r2SCAN meta-GGA gives Sn substituting for As (next to 4 Al) in GaAl3PAs3 [Amm2] (1 in 18) a lattice parameter a of 3.992 Å, a b lattice parameter of 8.009 Å, a c-axis lattice parameter of 11.27 Å, a doped-site bond distance d_avg, averaged over the 4 nearest neighbours of 2.590 Å and a relative change in volume per atom of 1.246 %. DFT (PBEsol) predicts that tetragonal MgHfNi2Bi2 [I-42d, No. 122] has a lattice parameter a of 6.168 Å, a c-axis lattice parameter of 12.36 Å, a ρ_calc of 10.43 g/cc, a mean NN distance of 2.647 Å and a shortest interatomic distance of 2.615 Å. DFT (PBEsol) gives Cl substituting for S in RbEuS2 [R-3m] (1 in 14) a lattice parameter a of 4.143 Å, a c-axis lattice parameter of 22.55 Å, a doped-site bond distance d_avg, averaged over the 3 nearest neighbours of 2.961 Å and a relative change in volume per atom of 0.643 %. r2SCAN meta-GGA gives a P-for-O substitution (P_O) (5-fold site) in trigonal KBa3Ru2O9 [P-3m1, No. 164] (on 1 of 18 sublattice sites) (remark: not the ground state) a lattice parameter a of 5.892 Å, a c-axis lattice parameter of 8.193 Å, an average distance from the impurity site to its closest neighbour of 2.121 Å and a relative change in volume per atom of 5.559 %.